Computed values

Crystal & Case & Theory & Remark & Result \\
\hline
an O vacancy near the interface of SiO2 on the polar faces of 4H-SiC & 5.2 Å into the amorphous SiO2 from interface 1, the Si face, (0001), of 4H-SiC against SiO2, total charge 0, reaction: Si-Si + NH3 → Si-NH2 + H-Si & HISS & one path at one site in one model; an end point may not be fully relaxed; the path dips below its start; the reactants have a lower arrangement; not checked against measurements & energy of the initial state relative to the neutral site alone and NH3 in the gas 0.23 eV \\
regular Si–O bond near the SiO2/Si0.75Ge0.25(001) interface, with the Si0.75Ge0.25 strained to Si & 0.8 Å into the amorphous SiO2 from interface 1, total charge 0, reaction: Si-O + NH3 → Si-NH2 + H-O & HSE06 hybrid DFT & one path at one site in one model; the bonds that change differ from those named; may include a change elsewhere in the stack; not checked against measurements & energy of the initial state relative to the neutral site alone and NH3 in the gas 0.38 eV; energy of the transition state relative to the neutral site alone and NH3 in the gas 2.85 eV; energy of the final state relative to the neutral site alone and NH3 in the gas 2.44 eV \\
regular Si-O bond near the interface of monoclinic HfO2(001) on amorphous SiO2 & 0.6 Å into the amorphous SiO2 from interface 1, total charge 0, reaction: Si-O + NH3 → Si-NH2 + H-O & r²SCAN+rVV10 & one path at one site in one model; the bonds that change differ from those named; not checked against measurements & energy of the initial state relative to the neutral site alone and NH3 in the gas -0.46 eV; energy of the final state relative to the neutral site alone and NH3 in the gas -0.13 eV \\